DFT results

* Cu10Si3 in P-43m, (100) surface: r²SCAN surface energy 1.45 J/m²
* Ti4B2C2O in P-3m1: r²SCAN resistivity at 300 K 14.3 μΩ cm
* WO$_{2}$ in P2$_{1}$2$_{1}$2$_{1}$, temperature: 300, grain: 50: Boltzmann equation in PET-MAD, on a structure that the potential relaxed and DFT didn't mean lattice thermal conductivity at 300 K by the Boltzmann equation in a learned potential 18.04 W/(m K), lattice thermal conductivity in its best direction at 300 K by the Boltzmann equation in a learned potential 19.18 W/(m K), lattice thermal conductivity in its worst direction at 300 K by the Boltzmann equation in a learned potential 16.30 W/(m K), ratio of the best direction's lattice thermal conductivity to the worst's at 300 K by the Boltzmann equation in a learned potential 1.18, mean lattice thermal conductivity with one isotope of each element at 300 K by the Boltzmann equation in a learned potential 18.17 W/(m K), mean width of the phonons, as a share of their frequency, at 300 K by the Boltzmann equation in a learned potential 0.55 %
* Ba$_{2}$MoO$_{5}$ in I4cm: a fit to the RPA's screening (on r2SCAN's bands) inverse range of the screening 1.32 Å⁻¹
* CaGa$_{2}$Ge$_{2}$As$_{2}$ in R-3m: r2SCAN+rVV10 bulk modulus 67 GPa
* K$_{2}$Cu$_{3}$Se$_{3}$ in P6$_{3}$/mcm, (11-21) surface plane: r2SCAN+rVV10 surface energy 0.35 J/m²
* half-Heusler NbIrSn: Meep, on r2SCAN with the gap of HSE06 wire-grid extinction ratio at 365 nm 40.8 dB, wire-grid transmittance at 365 nm 64 %
* Ta2IrB2 in P4/mbm: r²SCAN energy of formation -0.76 eV per atom
* Li$_{4}$GeC$_{4}$ in P2$_{1}$/m: GGA-PBEsol volume 12.6 Å³ per atom
* Mo2Si in I4/mcm, (211) surface: r²SCAN work function 4.48 eV
* MgSn$_{2}$Te$_{3}$ in P-3m1: HSE calculated least direct gap 0.58 eV
* InGeTe$_{3}$ in P-31m: r2SCAN+rVV10 density 5.90 g/cm³, energy above competing phases -24 meV/atom, cohesive energy 3.09 eV/atom
* Al$_{3}$Ge$_{2}$Sb$_{2}$ in R3: r²SCAN net moment 0.00 μB per atom
* VO(PO4) in C2: r²SCAN density 3.37 g/cm³, energy above competing phases 7 meV/atom, cohesive energy 5.61 eV/atom
* Lu$_{2}$Cu$_{6}$In$_{3}$GaO$_{12}$ in P-31m, temperature: 300, grain: 50: r2SCAN+U lattice thermal conductivity in its best direction at 300 K by the Boltzmann equation in r2SCAN+U 10.00 W/(m K), mean lattice thermal conductivity with one isotope of each element at 300 K by the Boltzmann equation in r2SCAN+U 9.63 W/(m K), share of the heat-carrying phonons' scattering that is by four-phonon collisions at 300 K by the Boltzmann equation in r2SCAN+U 15.2 %, free path beyond which half of the heat is carried at 300 K by the Boltzmann equation in r2SCAN+U 100.5 nm, lattice thermal conductivity along a at 300 K by the Boltzmann equation in r2SCAN+U 10.00 W/(m K), lattice thermal conductivity along b at 300 K by the Boltzmann equation in r2SCAN+U 10.00 W/(m K)
* NbV$_{2}$O$_{3}$ in P4/mmm: r²SCAN net moment 0.00 μB per atom
* Mg$_{5}$Al$_{16}$O$_{3}$ in I4mm: r²SCAN volume 15.1 Å³ per atom
* Cu3AlTe4 in Pmn21: r²SCAN shear modulus 15 GPa, Young's modulus 42 GPa
* MgInBr3 in R-3: r2SCAN+rVV10 net moment 0.00 μB per atom
* NbCo in Pm-3m: r²SCAN energy of formation -0.13 eV per atom
* Mg$_{2}$AlTaO$_{6}$ in R3, temperature: 300: HSE lattice thermal conductivity in its best direction at 300 K by the Boltzmann equation in HSE06 7.96 W/(m K), mean lattice thermal conductivity with one isotope of each element at 300 K by the Boltzmann equation in HSE06 7.65 W/(m K), share of the heat-carrying phonons' scattering that is by four-phonon collisions at 300 K by the Boltzmann equation in HSE06 3.6 %, free path beyond which half of the heat is carried at 300 K by the Boltzmann equation in HSE06 66.3 nm, lattice thermal conductivity along a at 300 K by the Boltzmann equation in HSE06 7.96 W/(m K), lattice thermal conductivity along b at 300 K by the Boltzmann equation in HSE06 7.96 W/(m K)
* DyAlB$_{4}$ in Cmmm: GGA-PBEsol phonon-limited resistivity at 300 K along the best direction 6.37 μΩ cm, ratio of the highest to the lowest resistivity by direction 3.03, phonon-limited resistivity at 77 K by Ziman's formula 0.66 μΩ cm, rise of the phonon-limited resistivity with temperature at 300 K 0.534 % per K, Drude lifetime of the electrons at 300 K 25.4 fs, plasma energy in PBEsol 4.20 eV
* NaCa$_{3}$Gd$_{4}$Ti$_{3}$Ta$_{4}$NbO$_{28}$ in P2/m, (010) surface plane: r²SCAN surface energy 1.37 J/m²
* HgZnSi2As3P in Pc: r2SCANh electronic permittivity 11.38, lowest optical vibration at Γ 34 cm⁻¹, highest vibration at Γ, with the longitudinal shift 463 cm⁻¹